Calculated properties

* Sc<sub>2</sub>NiIn<sub>2</sub>Sn<sub>4</sub> in Cmmm, no. 65, (1 0 0) face, film 4.2 angstroms in thickness: HSE06 hybrid DFT (remark: doubtful: it includes the strain energy of another functional's geometry) surface energy γ 0.9 J/m²
* CsO3 in P21/c, (100) surface, 11.6 Å film: SOGGA (remark: doubtful: it includes the strain energy of another functional's geometry) surface energy γ 0.1 J/m²
* Ag<sub>3</sub>Cu<sub>7</sub> in P4/mmm, no. 123, (1 1 0) face, film 4.0 angstroms in thickness: DFT (PBEsol) surface energy γ 1.5 J/m²
* MoRh<sub>4</sub>Pt<sub>4</sub> in I4/mmm, no. 139, (1 0 0) face, film 16.3 angstroms in thickness: MS-B86bl (remark: doubtful: it includes the strain energy of another functional's geometry) surface energy γ 2.6 J/m²
* Mg<sub>3</sub>Au<sub>2</sub>Ag<sub>2</sub> in R-3m, no. 166, (0001) face, film 6.7 angstroms in thickness: DFT-LDA (remark: doubtful: it includes the strain energy of another functional's geometry) surface energy γ 1.4 J/m²
* Sc<sub>2</sub>NiAl in P4/mmm, no. 123, (1 1 0) face, film 9.1 angstroms in thickness: r2SCAN meta-GGA surface energy γ 1.5 J/m²
* WTaAs<sub>3</sub> in C2/m, no. 12, (1 0 0) face, film 11.0 angstroms in thickness: HSE06 hybrid DFT (remark: doubtful: it includes the strain energy of another functional's geometry) surface energy γ 0.7 J/m²
* ordered Mg<sub>0.5</sub>Zn<sub>0.5</sub>Hf<sub>0.5</sub>Zr<sub>0.5</sub> in P4mm, no. 99, (1 1 0) face, film 10.9 angstroms in thickness: r2SCAN meta-GGA surface energy γ 1.6 J/m²
* LaRh6In5 in Cmmm, (010) surface, 13.6 Å film: r2SCAN meta-GGA surface energy γ 1.4 J/m²
* BaTaSe<sub>3</sub> in P6<sub>3</sub>/mmc, no. 194, (10-10) face, film 18.4 angstroms in thickness: GAM (remark: doubtful: it includes the strain energy of another functional's geometry) surface energy γ 0.2 J/m²
* In<sub>2</sub>GaTe<sub>2</sub>Se in Imm2, no. 44, (1 0 0) face, film 6.3 angstroms in thickness: PET-OMAD-S (machine-learned potential) surface energy γ 0.4 J/m²
* ScSeS in P2<sub>1</sub>, no. 4, (1 0 0) face, film 7.4 angstroms in thickness: r2SCAN meta-GGA (remark: doubtful: differences from other cells or methods may come from unequal k-meshes, smearings or other settings) surface energy γ 0.5 J/m²
* V<sub>4</sub>Fe<sub>5</sub>Ga in P4/mmm, no. 123, (1 1 0) face, film 8.0 angstroms in thickness: PET-OMat-S (machine-learned potential) surface energy γ 2.2 J/m²
* Mg3La3Au2In in P-62m, (10-10) surface, 13.1 Å film: r²SCAN+SOC (remark: doubtful: it includes the strain energy of another functional's geometry) surface energy γ 1.0 J/m²
* TaIr5 in Cmmm, (010) surface, 11.6 Å film: r2SCAN meta-GGA surface energy γ 2.9 J/m²
* RhPt2Ga2 in P-3m1, (0001) surface, 10.4 Å film: HSE12 (remark: doubtful: it includes the strain energy of another functional's geometry) surface energy γ 1.5 J/m²
* indium(III) telluride (In<sub>2</sub>Te<sub>3</sub>) in R-3c, no. 167, (10-11) face, film 12.2 angstroms in thickness: r2SCAN meta-GGA surface energy γ 0.0 J/m²
* TiTaCN in R3m, (11-20) surface, 9.2 Å film: HSE06 hybrid DFT (remark: doubtful: it includes the strain energy of another functional's geometry) surface energy γ 3.1 J/m²
* Ta2AlO6 in P42/mnm, (001) surface, 17.9 Å film: optB88-vdW (remark: doubtful: it includes the strain energy of another functional's geometry) surface energy γ 1.7 J/m²
* ordered GaP<sub>0.75</sub>Sb<sub>0.25</sub> in I-42m, no. 121, (1 0 0) face, film 14.0 angstroms in thickness: HSE06 hybrid DFT (remark: doubtful: it includes the strain energy of another functional's geometry) surface energy γ 1.3 J/m²
* Ca<sub>3</sub>TaN<sub>3</sub> in Cmcm, no. 63, (0 0 1) face, film 10.2 angstroms in thickness: r2SCAN meta-GGA surface energy γ 0.8 J/m²
* Ca<sub>6</sub>Pt<sub>5</sub>Au in Immm, no. 71, (0 0 1) face, film 7.3 angstroms in thickness: DFT (PBEsol) surface energy γ 0.9 J/m²
* SrLaCuTe3 in P21/m, (010) surface, 6.6 Å film: WC (remark: doubtful: it includes the strain energy of another functional's geometry) surface energy γ 0.7 J/m²
* NaAuI<sub>3</sub> in C2/m, no. 12, (1 0 0) face, film 11.0 angstroms in thickness: TPSS (remark: doubtful: it includes the strain energy of another functional's geometry) surface energy γ 0.0 J/m²
* Nb<sub>3</sub>Ni<sub>2</sub> in I4/mmm, no. 139, (1 1 0) face, film 9.0 angstroms in thickness: rev-vdW-DF2 (remark: doubtful: it includes the strain energy of another functional's geometry) surface energy γ 2.3 J/m²
* Rh2O3(II)-type indium oxide, (0 1 0) face, film 5.5 angstroms in thickness: r2SCAN meta-GGA surface energy γ 1.5 J/m²
* Ba<sub>3</sub>IrC<sub>3</sub>N<sub>3</sub> in P6<sub>3</sub>/m, no. 176, (0001) face, film 11.4 angstroms in thickness: DFT (PBEsol) surface energy γ 0.6 J/m²
* VCo<sub>4</sub>Ga<sub>3</sub> in I4/mmm, no. 139, (1 0 0) face, film 10.0 angstroms in thickness: r2SCAN meta-GGA (remark: doubtful: the cell isn't fully relaxed) surface energy γ 2.0 J/m²
* V<sub>11</sub>Fe in Immm, no. 71, (0 0 1) face, film 18.6 angstroms in thickness: HISS (remark: doubtful: it includes the strain energy of another functional's geometry) surface energy γ 2.9 J/m²
* TbPtP in P-6m2, no. 187, (11-20) face, film 4.1 angstroms in thickness: DFT (PBEsol) surface energy γ 1.6 J/m²
* Sr2PtIn6 in P-3m1, (10-10) surface, 22.8 Å film: DFT (PBEsol) surface energy γ 0.6 J/m²
* Ca<sub>2</sub>GeP<sub>2</sub> in Cmc2<sub>1</sub>, no. 36, (1 0 0) face, film 5.7 angstroms in thickness: WC (remark: doubtful: it includes the strain energy of another functional's geometry) surface energy γ 0.8 J/m²